Calculated properties

Within r2SCAN, the Cu-Ag-Zn compound Cu2Ag3Zn7 in P2/m, monoclinic is found to have a ħω_p of 6.88 eV, a Fermi-surface rms average of vF of 11.2 ×10⁵ m/s, a ρ·λ of 12.1 ×10⁻¹⁶ Ω m², a lowest plasma frequency ωp of 6.12 eV, a maximum plasma energy ħω_p of 7.68 eV and a ρλ along the most favorable axis of 9.90 ×10⁻¹⁶ Ω m².